Simulation summary

[r2SCAN+rVV10] 0.25 ML O(hcp)-(2×2)/Ru(0001) + 11.9 F(ads) per nm², 1.01 nm^2 surface supercell (remark: a rebuilt layer, which a real surface needn't reach; from a provisional projection): average ICOHP of intact back bonds to O and Ru before modification, for surface Ru that bonds to 1 added F = -1.63 eV, average ICOHP of intact back bonds to O and Ru after modification, for surface Ru bonded to 1 added F = -1.61 eV